Simulation summary

We ran PBEsol+D3(BJ) on a neutral Se vacancy (site 1 of 3) in Al4Se3S (P3m1) (32-atom cell, from the pure elements) and found that its defect formation energy is 3.12 eV.

We ran PBE+D3(BJ) on the neutral F<sub>i</sub> defect in rhombohedral I<sub>3</sub>P (R-3) (I-rich environment, 32 atoms per supercell) and found that its defect formation energy is -1.89 eV.